Formula; Space group; Case; Theory; Remark; Result; experiment
Cu₂In₂SSe₂Te; P1; -; PET-OMAD-S (machine-learned potential); -; "shear modulus (Hill average) 20.32 GPa; Young's modulus (Hill average) 54.66 GPa; Poisson's ratio (Hill average) 0.345; longitudinal speed of sound in a polycrystal 3.879 km/s; transverse speed of sound in a polycrystal 1.885 km/s; elastic Debye temperature 217.2 K"; -
ClFeMoO₄; P4/nmm; -; r2SCAN+rVV10; -; "shear modulus (Hill average) 16.75 GPa; Young's modulus (Hill average) 44.40 GPa; largest spin moment on one atom 3.946 μB; Poisson's ratio (Hill average) 0.325"; -
Ag₃Rh₅; Pmm2; -; MACE-MPA-0 (machine-learned potential); -; "shear modulus (Hill average) 52.52 GPa; Young's modulus (Hill average) 140.6 GPa; Poisson's ratio (Hill average) 0.338; longitudinal speed of sound in a polycrystal 4.370 km/s; transverse speed of sound in a polycrystal 2.160 km/s; elastic Debye temperature 289.8 K"; -
HfTiRuCo; P4mm; -; PET-OMat-S (machine-learned potential); -; "shear modulus (Hill average) 70.74 GPa; Young's modulus (Hill average) 185.9 GPa; elastic constant C11 293.3 GPa; elastic constant C12 99.91 GPa; elastic constant C13 121.2 GPa; elastic constant C33 233.1 GPa"; -
AlCo₃Cu₂; Amm2; -; MACE-MPA-0 (machine-learned potential); -; "shear modulus (Hill average) 69.03 GPa; Young's modulus (Hill average) 178.5 GPa; Poisson's ratio (Hill average) 0.293; longitudinal speed of sound in a polycrystal 5.471 km/s; transverse speed of sound in a polycrystal 2.959 km/s; elastic Debye temperature 434.1 K"; -
Bi₄HgIn₄Te; R3m; -; MACE-MPA-0 (machine-learned potential); -; "shear modulus (Hill average) 12.67 GPa; Young's modulus (Hill average) 33.90 GPa; elastic constant C11 55.08 GPa; elastic constant C12 25.87 GPa; elastic constant C13 23.32 GPa; elastic constant C33 57.89 GPa"; -
LaPt4Ag; F-43m; -; PET-OMat-S (machine-learned potential); -; "shear modulus (Hill average) 58.94 GPa; Young's modulus (Hill average) 156.2 GPa; elastic constant C11 212.9 GPa; elastic constant C12 116.1 GPa; elastic constant C44 67.26 GPa; Poisson's ratio (Hill average) 0.325"; -
CdHg₃Te₈Zn₄; P3m1; -; GGA-PBEsol; -; "shear modulus (Hill average) 17.43 GPa; Young's modulus (Hill average) 46.30 GPa; elastic constant C11 67.84 GPa; elastic constant C12 34.86 GPa; elastic constant C13 29.20 GPa; elastic constant C33 81.54 GPa"; -
Au₂Cs₃I; C2/m; ordered C2/m structure; PET-MAD-S 1.6 (machine-learned potential); -; "shear modulus (Hill average) 5.06 GPa; Young's modulus (Hill average) 12.75 GPa; highest zone-centre vibration of the computed cell 71.32 cm⁻¹; energy relative to the Immm order -2.124 meV/atom; Poisson's ratio (Hill average) 0.259; longitudinal speed of sound in a polycrystal 1.757 km/s"; -
MnRu2Co; I4/mmm; -; SevenNet-l3i5 (machine-learned potential); not the ground state; "shear modulus (Hill average) 90.04 GPa; Young's modulus (Hill average) 238.6 GPa; elastic constant C11 292.9 GPa; elastic constant C12 161.1 GPa; elastic constant C13 209.1 GPa; elastic constant C33 320.5 GPa"; -
Co₂Ni₃; Immm; -; PET-OMat-S (machine-learned potential); -; "shear modulus (Hill average) 97.33 GPa; Young's modulus (Hill average) 249.5 GPa; Poisson's ratio (Hill average) 0.282; longitudinal speed of sound in a polycrystal 5.952 km/s; transverse speed of sound in a polycrystal 3.280 km/s; elastic Debye temperature 492.5 K"; Co0.4Ni0.6 (alloy, Fm-3m): Young's modulus 199.07 GPa (film, electrodeposited)
Bi₂LiNaTe₄; P2/m; -; r²SCAN; -; "shear modulus (Hill average) 18.65 GPa; Young's modulus (Hill average) 46.62 GPa; Poisson's ratio (Hill average) 0.250; longitudinal speed of sound in a polycrystal 2.976 km/s; transverse speed of sound in a polycrystal 1.719 km/s"; -
Ni₇W; Fm-3m; -; PET-OMat-S (machine-learned potential); -; "shear modulus (Hill average) 93.32 GPa; Young's modulus (Hill average) 245.0 GPa; elastic constant C11 292.8 GPa; elastic constant C12 180.5 GPa; elastic constant C44 131.2 GPa; Poisson's ratio (Hill average) 0.313"; -
AgCa₂MoO₆; C2/m; -; MACE-MPA-0 (machine-learned potential); -; "shear modulus (Hill average) 19.34 GPa; Young's modulus (Hill average) 53.79 GPa; Poisson's ratio (Hill average) 0.390; longitudinal speed of sound in a polycrystal 4.839 km/s; transverse speed of sound in a polycrystal 2.052 km/s; elastic Debye temperature 288.4 K"; -
CoV₅; Cmmm; -; PET-OMat-S (machine-learned potential); -; "shear modulus (Hill average) 51.99 GPa; Young's modulus (Hill average) 142.9 GPa; Poisson's ratio (Hill average) 0.374; longitudinal speed of sound in a polycrystal 6.173 km/s; transverse speed of sound in a polycrystal 2.769 km/s; elastic Debye temperature 397.6 K"; -
Si₈Ta₅Zr₃; Pm; -; PET-MAD-S 1.6 (machine-learned potential); -; "shear modulus (Hill average) 106.9 GPa; Young's modulus (Hill average) 267.0 GPa; Poisson's ratio (Hill average) 0.249; longitudinal speed of sound in a polycrystal 5.899 km/s; transverse speed of sound in a polycrystal 3.413 km/s; elastic Debye temperature 448.8 K"; -
cubic O₂Zr; Fm-3m; -; r²SCAN; -; "shear modulus (Hill average) 115.8 GPa; Young's modulus (Hill average) 302.0 GPa; elastic constant C11 564.4 GPa; elastic constant C12 103.5 GPa; elastic constant C44 70.19 GPa"; "Young's modulus 200 GPa (cubic, ceramic, 293 K), C11 410 GPa (cubic, single crystal, Y2O3-stabilised, 4-20 wt% Y2O3), C12 110 GPa (cubic, single crystal), C44 60 GPa (cubic, single crystal, Y2O3-stabilised, 4-20 wt% Y2O3); O2Zr (phase not stated): shear modulus 95 GPa (ceramic, 298 K, dense, CaO-stabilised)"
GaNb; Pnma; -; HISS; -; "shear modulus (Hill average) 105.1 GPa; Young's modulus (Hill average) 264.3 GPa; highest zone-centre vibration of the computed cell 306.7 cm⁻¹; Poisson's ratio (Hill average) 0.257; longitudinal speed of sound in a polycrystal 6.223 km/s; transverse speed of sound in a polycrystal 3.559 km/s"; -
AlMgTe₄Tl; I-4; using the MgInAlTe₄ cell parameters; r²SCAN; -; "shear modulus (Hill average) 14.83 GPa; Young's modulus (Hill average) 37.70 GPa; elastic constant C11 39.57 GPa; elastic constant C12 21.42 GPa; elastic constant C13 21.49 GPa"; -
Ni₄PtTi₅; P4/mmm; -; PET-OMat-S (machine-learned potential); -; "shear modulus (Hill average) 25.60 GPa; Young's modulus (Hill average) 72.69 GPa; elastic constant C11 153.4 GPa; elastic constant C12 142.8 GPa; elastic constant C13 151.4 GPa; elastic constant C33 189.1 GPa"; -
AgCu₂PTe₄; Aem2; -; PET-OMat-S (machine-learned potential); -; "shear modulus (Hill average) 13.89 GPa; Young's modulus (Hill average) 37.91 GPa; highest zone-centre vibration of the computed cell 272.4 cm⁻¹; energy relative to the I-42m order 52.26 meV/atom; Poisson's ratio (Hill average) 0.364; longitudinal speed of sound in a polycrystal 3.338 km/s"; -
CCr₂Zn; R-3m; -; SevenNet-0 (machine-learned potential); -; "shear modulus (Hill average) 50.72 GPa; Young's modulus (Hill average) 137.1 GPa; elastic constant C11 227.7 GPa; elastic constant C12 117.2 GPa; elastic constant C13 114.8 GPa; elastic constant C33 232.9 GPa"; -
Al₅Ni₂Pt; Imm2; -; EAM (force field); -; "shear modulus (Hill average) 42.68 GPa; Young's modulus (Hill average) 112.5 GPa; Poisson's ratio (Hill average) 0.318; longitudinal speed of sound in a polycrystal 5.027 km/s; transverse speed of sound in a polycrystal 2.595 km/s; elastic Debye temperature 353.5 K"; -
As₇B₃Ga₄; R3; -; MACE-MPA-0 (machine-learned potential); -; "shear modulus (Hill average) 39.42 GPa; Young's modulus (Hill average) 100.9 GPa; elastic constant C11 133.1 GPa; elastic constant C12 48.97 GPa; elastic constant C13 43.99 GPa; elastic constant C33 148.8 GPa"; -